Simulation summary

Mo2VTi2(0001) surface (R-3m, no. 166), 4.5 Å film by GGA-PBEsol → work function Φ 3.63 eV
AlPdPt2 (P4/mbm, no. 127), Ir incorporated on the Pt sublattice, 1 in 16 by HSE06 → density of states within about 0.4 eV of the Fermi energy 0.360 states/eV per atom
CaScNi2Al4 (Amm2), (010) surface, 10.0 Å film by HSE06 → work function Φ 4.02 eV
BiIn2Se3S (C2/m, no. 12) by r²SCAN → density of states within about 0.4 eV of the Fermi energy 0.251 states/eV per atom
Al3Pd2Nb (P4/mmm, no. 123) by PET-OMat-S (machine-learned potential) → V/N 15.3 A^3/atom
rhombohedral BiBaO3 by rev-vdW-DF2 → density of states within about 0.4 eV of the Fermi energy 0.095 states/eV per atom
Ti2TaSr3O9 (P-3m1, no. 164) by rev-vdW-DF2 → density of states within about 0.4 eV of the Fermi energy 0.200 states/eV per atom
AlCo2Si2 (P-3m1, no. 164), Sn incorporated on the Al sublattice, 1 in 9 by r²SCAN → substitution energy 2.28 eV